crystal & case & method & DOS within ~0.2 eV of E$_{F}$ [states/eV per atom] \\
\hline
VWSe$_{4}$ & 2D slab, on the lattice of NbWSe4 & GGA-PBEsol & 0.625 \\